## SrPdNiSb2 (P4/nmm), (100) surface, 9.0 Å film
LDA results
N(E) within ~0.2 eV of E$_F$: 0.538 states/eV per atom